Calculated properties

Formula	Space group	Theory	Remark	Formation energy [eV/atom]
TeSnO4	Cmmm	r2SCAN+rVV10	doubtful: it includes the strain energy of another functional's geometry	-1.4